Calculations on Y3Au4Al4 (Immm) with r²SCAN yield a D(E<sub>F</sub>) with spin-orbit interaction of 0.47 per eV per atom.
Calculations on UPoO (P4/nmm) with r²SCAN+rVV10 yield a D(E<sub>F</sub>) with spin-orbit interaction of 1.06 per eV per atom.
Calculations on Ca<sub>2</sub>Ag<sub>2</sub>Au (C2/m) with r²SCAN yield a D(E<sub>F</sub>) with spin-orbit interaction of 0.39 per eV per atom.
Calculations on YPd<sub>4</sub>Sn (Pbam) with r²SCAN yield a D(E<sub>F</sub>) with spin-orbit interaction of 0.48 per eV per atom.
With r²SCAN, we obtain for TaV<sub>6</sub>Ru<sub>5</sub> (Immm) a D(E<sub>F</sub>) with spin-orbit interaction of 0.91 per eV per atom and a cohesive energy including spin-orbit coupling of 5.78 eV/atom.
With r²SCAN, we obtain for Ti<sub>3</sub>SnO (Pm-3m) a D(E<sub>F</sub>) with spin-orbit interaction of 0.74 per eV per atom.
With r²SCAN, we obtain for HfTiMoPd (P4mm) a D(E<sub>F</sub>) with spin-orbit interaction of 0.60 per eV per atom.
Calculations on W<sub>2</sub>Cr<sub>4</sub>Al<sub>3</sub>C<sub>3</sub> (C2/c) with r²SCAN yield a D(E<sub>F</sub>) with spin-orbit interaction of 0.48 per eV per atom and a cohesive energy including spin-orbit coupling of 5.32 eV/atom.